DFT results

- glassy InGaZnO₄, O atom (bonded to 1 In and 2 Ga; 2.83 Å from the defect) at an O vacancy holding two H (charge +2; as one H on metal and a hydroxyl; the missing O was bonded to 2 Ga and 1 Zn; nearest metals Ga at 1.8 Å, Ga at 1.9 Å, Zn at 2.5 Å, Zn at 3.9 Å and Ga at 3.9 Å): r²SCAN (remark: such values missed their lab check; a learned potential made the glass) nuclear quadrupole coupling constant C_Q of ¹⁷O 6.45 MHz, quadrupolar asymmetry 0.32